DFT results

r2SCAN predicts that LuO8ScTa2 [P2, monoclinic] has a volume of 12.1 Å³/atom. PBEsol gives Al4NAs3 [Amm2] (+1% biaxial strain in the (001) plane) a volume of 19.2 Å³/atom.